When a nearest-neighbor N$_{O}$–N$_{O}$ pair in HZO (HfZrO$_4$) (Pc, monoclinic) (chemically ordered alloy, most stable configuration at every charge state) is calculated with DD-r2SCAN (remark: the spin is unsure; a doubtful electronic state; its two charges lie on unlike sites or axes; not checked against measurements), the double donor level (+2/+1) above E$_v$ is 2.62 eV, the ∂(ε(+2/+1) − E$_{VBM}$)/∂P is -11 meV/GPa and the pressure coefficient of E$_C$ − ε(+2/+1) is 24 meV/GPa.